DFT results

Compound; Space group; System; Functional; Result
Cr₂VTe₄(1 0 0); C2/m; a half-occupied layer of V termination above Te; r2SCAN; tensile surface stress averaged over directions 0.2 N/m
argyrodite Ag₇PS₆(1 0 0); -; AgS (out of Ag₂S) termination above Ag (out of Ag₂S), Ag, Ag, 4 S, Ag, S, Ag, Ag, 2 P, Ag, Ag, S, Ag, 4 S, Ag, Ag, Ag₂S and Ag₂S, from the bulk band edges; r2SCAN; electron affinity 4.43 eV
Ba₃CrS₅(101̄0); P6₃/mcm; Ba termination above S; r2SCAN; moment within spheres of topmost atoms (Cr) 2.72 μB
V2B3; Cmcm; -; r2SCAN; calculated band gap 0.00 eV